With RPBE//rev-vdW-DF2, we obtain for CH2CNHCH adsorbed on Ni(111) (remark: the same calculation in rev-vdW-DF2 missed its lab check) a formation energy E_f with respect to gaseous CH4, NH3 and H2 of 5.31 eV.

With HSE06, we obtain for V_O–H complex near the a-HfO2/a-InGaZnO4 interface (2.0 angstroms inside the InGaZnO4 (amorphous) from interface 2) (remark: one site in one model; a nearby site is lower; a lower state of another sort isn't counted; a lower structure may be missing; the passivant doesn't stay bonded at the defect; its depth differs with its charge; not checked against measurements) a hydrogen binding energy (positive when bound, relative to the free atom) for a charge-conserving reaction at q = +2 of 2.02 eV.

Calculations on a C atom (in a molecule with no bond to the surface; bonded to H and 2 C; one of 2 alike) of intact adsorbed pyrrole on bare (111)-oriented copper surface (adsorption density 1.14 nm⁻²) with RPBE ΔSCF on r²SCAN+rVV10 geometries (remark: its lab check passed, but had no case like this; a charge-transfer final state, so the main line may lie higher) yield a C 1s binding energy (referenced to the Fermi level, calibrated to one measured line) of 284.58 eV.

With r²SCAN+rVV10//rev-vdW-DF2, we obtain for the reaction MoO2(acac)2* → MoO(acac)2* + O* on Mo(110) precovered with 9.1 O per nm² (1.75 nm² cell, acac: acetylacetonate) (remark: the same calculation in rev-vdW-DF2 missed its lab check on clean surfaces' barriers; the saddle is mainly another motion than the bond's breaking) an activation barrier relative to the adsorbed reactant of 0.46 eV and an E_TS − E(gas-phase reactant) of -5.27 eV.